First-principles data

Tl₂HSBr (P4mm) by AFQMC → cohesive energy 2.827 eV/atom
HgIn₂Se₂Te₂ (C2) by r2SCAN+rVV10 → hole mass (harmonic mean over directions) 0.188 m_e
ScSb₃SeTe₅ (R3m) by HSE06+D3(BJ) → calculated band gap 0.47 eV
Pd₂Ga₃ (P3̄m1) by LDA → density of states within about 0.2 eV of the Fermi level 0.273 states/eV per atom